First-principles data

With r²SCAN, we obtain for orthorhombic Cu3Hf2Pt3 (Pmmm) (at 6 gigapascals) a cell parameter a of 3.928 Å, a b-axis length of 3.970 Å, a cell length c of 7.589 Å, a mass density of 15.89 g/cc, a mean distance to the closest neighbouring atom of 2.724 Å and a minimum first-shell coordination distance d_min of Pt of 2.724 Å.